DFT results

1. the gas-phase dissociative electron attachment e⁻ + CrO2HEt → CrO2H⁻ + C2H5: ωB97M-V//ωB97X-D3(BJ) (remark: not checked against measurements; unsure, as CCSD(T) disagrees; the double hybrid and the other functionals disagree) thermochemical threshold energy at 0 K -0.99 eV
2. a-InGaZnO4, O atom (bonded to 2 In and 1 Ga; 3.07 Å from the defect) at an O vacancy holding one H (charge -1; as H on metal; the missing O was bonded to 2 In and 1 Zn; nearest metals In at 1.9 Å, Zn at 2.2 Å, In at 2.2 Å, Ga at 3.3 Å and Ga at 3.6 Å): DFT-r2SCAN (remark: such values missed their lab check; a learned potential made the glass; it may ionize in a larger cell; metals trap two of the electrons, and in HSE06 such forms are almost never as stable as charge +1; includes a lasting rearrangement of the glass) quadrupole coupling C_Q of ¹⁷O 5.13 MHz, field-gradient asymmetry η 0.28
3. Ga-Zn-O in the amorphous phase, cation composition Ga:Zn = 1:1: DFT-r2SCAN (remark: a learned potential made the glass) mean Bader charge of Ga 1.95 e, mean Bader charge of Zn 1.32 e, mean Bader charge of O -1.31 e
4. V_O + H near the interface of a-Al2O3 on a-InGaZnO4, d_int = 2.4 Å (in a-InGaZnO4, from interface #1): DFT-HSE06 (remark: one site in one model; a metastable level; the glass itself may hold the carrier; the passivant doesn't stay bonded at the defect; its depth differs with its charge; this method missed its lab check) transition level above valence band of amorphous InGaZnO4 (+2/+1) 0.74 eV
5. Ru in P63/mmc, hexagonal, step along [0001] on the (10-10) surface, (4-1-30) vicinal slab, no reconstruction, step height 1 layer, terrace width 9.4 Å, short first interlayer spacing on the terrace, lowest-energy step-edge termination (PBEsol), minimum coordination number 7 at Ru: r²SCAN+rVV10 on rescaled PBEsol geometries (remark: run without spin, though a magnetic state lies lower; such dipoles came out smaller than the few measured ones) step dipole moment per period (positive if it lowers the work function) 0.230 D
6. CuAl in C2/m, monoclinic, Cu interstitial, lattice parameter β = 125 deg: DFT-PBEsol (remark: not checked against measurements) effective formation energy (stoichiometric crystal at 300 °C) 0.54 eV
7. gas-phase reaction B(OEt)3 → BH(OEt)2 + MeCHO: PBE0-D3(BJ) magnitude of the transition state's imaginary frequency 642 cm-1, C-H distance in the transition state (breaking bond) 1.664 Å, B-O distance in the transition state (breaking bond) 1.822 Å, B-H distance in the transition state (forming bond) 1.281 Å
8. amorphous In-Ga-Zn-O (In:Ga:Zn = 1:3:2), O atom (bonded to 2 In, 1 Ga and 1 Zn; 3.92 Å from the defect) at an O vacancy (charge 0; the missing O was bonded to 1 In and 2 Ga; nearest metals Ga at 1.5 Å, Ga at 1.6 Å, In at 2.7 Å, Zn at 3.3 Å and In at 3.5 Å): DFT-r2SCAN (remark: such values missed their lab check; a learned potential made the glass) quadrupole coupling C_Q of ¹⁷O -2.58 MHz, field-gradient asymmetry η 0.47
9. alpha-quartz SiO2, As–F complex (As_Si–F_O), C1 geometry, q = 0: DFT-r2SCAN bond length F-Si (at the defect) 1.573 Å, net spin moment 0 μB
10. hydroxylated α-Al2O3(0001) with 15.3 bridging OH/nm², reaction O-H* + Hf(NEtMe)4 → O-Hf(NEtMe)3* + HNEtMe (first ligand exchange), cell cross-section 1.37 nm² parallel to the surface: RPBE//r²SCAN+rVV10 (remark: not checked against measurements; includes a rearrangement after desorption; other bonds change too) desorption energy of the gaseous product -1.82 eV
11. Ge in Fd-3m, interstitial He at the extrinsic stacking fault on (111), charge 0: r²SCAN (VASP) (remark: not checked against measurements) segregation energy (on the lowest site in or beside the fault, negative if bound) -0.284 eV
12. the reaction Al(EtCp)* → Al* + (EtCp)* on Al/Ni-terminated NiAl(110): harmonic transition-state theory on r²SCAN+rVV10//rev-vdW-DF2 (remark: the same calculation in rev-vdW-DF2 missed its lab check on barriers) log10 of the forward rate constant in s⁻¹ (200 °C) -8.4, log10 of the forward rate constant in s⁻¹ (300 °C) -4.7, log10 of the forward rate constant in s⁻¹ (400 °C) -2.0, log10 of the backward rate constant in s⁻¹ (300 °C, per site at unit coverages) 7.7, log10 of the reaction probability per collision from the gas (300 °C) 0.0
13. gas-phase dissociative electron attachment e⁻ + SnH3(SiMe3) → SnH3 + SiMe3⁻: r²SCAN-D4//ωB97X-D3(BJ) (remark: not checked against measurements) thermochemical threshold energy at 0 K 2.06 eV
14. a-InGaZnO (In:Ga:Zn = 2:3:1) with one O atom replaced by F, O site originally coordinated by two Ga (1.88, 2.02 Å), Zn (2.12 Å) and In (2.22 Å), EF at the CBM, referenced to ½F2 and ½O2: HSE06 (relaxed in HSE06) (remark: a learned potential made the glass; not checked against measurements; one site in one model) formation energy (charge +1) -0.40 eV, formation energy (charge -1) 1.10 eV
15. substitutional N on the O site in amorphous Ga-Zn-O (Ga:Zn = 1:2), O site with Ga–O = 1.87 Å and Zn–O = 1.99, 2.20, 2.21 Å before defect formation: HSE06 (relaxed in HSE06) (remark: a learned potential made the glass; not checked against measurements, and a related check on crystals missed; one site in one model) effective correlation energy U 0.69 eV
16. gas-phase dissociative electron attachment e⁻ + TeH(NMe2) → TeH⁻ + NMe2: ωB97M-V//ωB97X-D3(BJ) (remark: not checked against measurements) thermochemical threshold energy at 0 K -0.36 eV